Calculated properties

## ZrGeTe3 (No. 62)
Boltzmann equation in r²SCAN+rVV10 results
share of the lattice thermal conductivity that is tunnelling between modes at 300 K by the Boltzmann equation in r2SCAN: 5.12 %
ratio of the best direction's lattice thermal conductivity to the worst's at 300 K by the Boltzmann equation in r2SCAN: 8.00
lattice thermal conductivity in its worst direction at 300 K by the Boltzmann equation in r2SCAN: 0.47 W/(m K)
mean width of the phonons, as a share of their frequency, at 300 K by the Boltzmann equation in r2SCAN: 2.12 %
mean lattice thermal conductivity at 300 K by the Boltzmann equation in r2SCAN: 1.60 W/(m K)
mean lattice thermal conductivity in r2SCAN with dispersion forces at 300 K in grains of 50 nm: 1.1 W/(m K)

## wurtzite-derived Zn2SbN3
Boltzmann equation in r²SCAN results
share of the lattice thermal conductivity that is tunnelling between modes at 300 K by the Boltzmann equation in r2SCAN: 0.56 %
ratio of the best direction's lattice thermal conductivity to the worst's at 300 K by the Boltzmann equation in r2SCAN: 1.36
lattice thermal conductivity in its worst direction at 300 K by the Boltzmann equation in r2SCAN: 31.20 W/(m K)
mean width of the phonons, as a share of their frequency, at 300 K by the Boltzmann equation in r2SCAN: 0.78 %
mean lattice thermal conductivity in r2SCAN at 300 K: 36.6 W/(m K)

## Mn2FeTaO6 (No. 146)
Boltzmann equation in r²SCAN results
share of the lattice thermal conductivity that is tunnelling between modes at 300 K by the Boltzmann equation in r2SCAN: 10.26 %
mean width of the phonons, as a share of their frequency, in r2SCAN at 300 K: 3.2 %

## BiTa7O19 (No. 188)
Boltzmann equation in r²SCAN results
share of the lattice thermal conductivity that is tunnelling between modes at 300 K by the Boltzmann equation in r2SCAN: 50.54 %
mean width of the phonons, as a share of their frequency, at 300 K by the Boltzmann equation in r2SCAN: 6.78 %